Computed values

single W adatom on N-covered Cu(100) (θ_N = 0.25 ML) by RPBE (remark: not checked against measurements; the adatom is metastable, as it's lower once it enters or rearranges the surface; the added element's arrangement is assumed) => Ea for hopping along the fast-diffusion direction 1.877 eV
isolated cobalt adatom on the (111) surface of rhodium subjected to 3% tensile biaxial strain by r2SCAN+rVV10 (remark: not checked against measurements; the slab's magnetism may be an artefact) => Ea for hopping along the fast-diffusion direction 0.162 eV